Calculated properties

Crystal; System; Method; Remark; Result
Ge dangling bond backed by two Si and one Ge near the interface of SiO₂ on relaxed Si₀.₅Ge₀.₅(001); 0.9 Å into the Si0.5Ge0.5 from interface 1, total charge 0, reaction: Ge-H → H in one of that atom's back bonds; HSE06 hybrid DFT; "one path at one site in one model; the products have a lower arrangement; this method missed its lab check"; "reverse barrier 0.22 eV; reaction energy (final less initial state) 1.42 eV"
O vacancy in the vicinity of the a-Al₂O₃/a-ZrO₂ interface; 5.4 Å into the amorphous ZrO2 from interface 1, total charge 0, reaction: the O vacancy + H2 → 2 H on its cations; r2SCAN meta-GGA; "one path at one site in one model; the H2 is bound to the site; a doubtful saddle; no saddle lies above both ends; more than one step, with one saddle converged; not checked against measurements"; reverse barrier 1.61 eV
α-cristobalite SiO₂(101) surface with 4.9 single silanols/nm²; "etch step (*CH2)2(*O)SiF + HF(g) + H2O(g) → (*CH2)2SiF2 + *OH + H2O(g) (HF breaking the Si-O back bond, with H2O as the proton's relay; CH2 in place of two of the site's O neighbours), simulation cell of 1.63 nm²"; HSE06-D3(BJ)//r²SCAN+rVV10 with a ωB97M-V cluster correction; "r2SCAN+rVV10 missed its lab check on barriers; a higher saddle may lie on the way; a lower path may exist; the saddle covers only a later part of the step; the saddle covers only part of the step"; reverse barrier (from the adsorbed products) 1.75 eV
bare AlAs (001) slab with a c(4×4)β surface reconstruction; reaction AsH2C(CH3)3(g) → AsHC(CH3)3* + H* (dissociative adsorption) at the two atoms of one dimer (bare As and bare As), middle dimer of the dimer group, 1.28 nm² slab cell; HSE06-D3(BJ)//r²SCAN+rVV10; "r2SCAN+rVV10 missed its lab check on barriers; other bonds change too"; reverse barrier 0.59 eV